Computed values

Within AM05, BaCaRu2O6 (space group Imm2) is found to have a volume of 12.1 Å³/atom.
Within SevenNet-l3i5 (machine-learned potential), Ti3V3C4Si2 (space group P3m1) is found to have a formation energy of -0.75 eV/atom.
Within DFT-LDA, SnGeS2 (space group Cm) (+1.5% biaxial strain in the (001) plane, other dimensions held) (remark: doubtful) is found to have a shortest distance from S to its first shell of neighbours of 2.539 Å.
Within SevenNet-l3i5 (machine-learned potential), TiMoN (space group I41md) (-0.8% biaxial strain in the (001) plane) is found to have an energy relative to the unstrained cell of 2.301 meV/atom and a mean in-plane stress, positive in tension of -3.864 GPa.
BaSnN2C2S2Cl2 (space group Pm) was studied in DFT (PBEsol), where its volume equals 21.3 Å³/atom.
Within rigid-ion Morse (force field), MgZnO2 (space group R-3m) (R-3m order with 25% unlike pairs) is found to have a volume of 9.3 Å³/atom.
WNb2C3 (space group P-3m1) (at 5 GPa) was studied in r2SCAN meta-GGA, where its density of states within about 0.2 eV of the Fermi level equals 0.390 states/eV per atom.
Within DFT (PBE), NbAsO5 (space group P4/nmm) (-1% uniaxial strain along [110]) is found to have a lattice constant a of 6.746 Å, a lattice constant c of 4.168 Å, a density of 4.340 g/cm³, a mean distance to the nearest neighbour of 1.722 Å, a shortest distance from O to its first shell of neighbours of 1.702 Å and a longest distance from O to its first shell of neighbours of 1.774 Å.
paraguanajuatite (dibismuth triselenide) was studied in PBE+D3(BJ), where its shear modulus (Hill average) equals 24.14 GPa, its Young's modulus (Hill average) equals 60.04 GPa, its elastic constant C11 equals 86.97 GPa, its elastic constant C12 equals 23.60 GPa and its elastic constant C13 equals 25.06 GPa. When Bi2Se3 (R-3m) is measured, the Young's modulus is 58.6 GPa (thin film on sapphire, approximate value).
TaFeGe (space group P-62m) (spins alternating (0001) planes) was studied in r2SCAN+rVV10, where its density of states within about 0.4 eV of the Fermi level equals 0.463 states/eV per atom, its largest spin moment on one atom equals 2.276 μB and its energy relative to the ferromagnetic start equals -75.74 meV per Fe atom.
Within r2SCAN meta-GGA, GeSi15 (space group Amm2) is found to have a longest distance from Ge to its first shell of neighbours of 2.393 Å.
Within AM05, vanadium(IV) sulfide (VS2) (space group Pa-3) is found to have a density of states within about 0.4 eV of the Fermi level of 0.906 states/eV per atom, a spin polarisation near the Fermi level of 53.65 % and a largest spin moment on one atom of 1.524 μB.
MgZnTe2 (space group P3m1) (-1.2% biaxial strain in the (0001) plane) was studied in CHGNet 0.3.0 (machine-learned potential), where its volume equals 31.6 Å³/atom.
KTiH3 (space group Pm-3m) (on the lattice of KVH3) was studied in LDA (VWN), where its net magnetic moment equals 0.00 μB/atom.
InAl2P3 (space group Imm2) was studied in DFT (PBEsol), where its static dielectric constant equals 11.6.
Within DFT (PBEsol), WMoGe2Si2 (space group P4/mmm) is found to have a resistivity times mean free path, ρλ (along c) of 36.57 10⁻¹⁶ Ω m², a shear modulus (Hill average) of 170.5 GPa, a Young's modulus (Hill average) of 400.8 GPa, an elastic constant C11 of 387.3 GPa, an elastic constant C12 of 121.8 GPa and an elastic constant C13 of 96.39 GPa.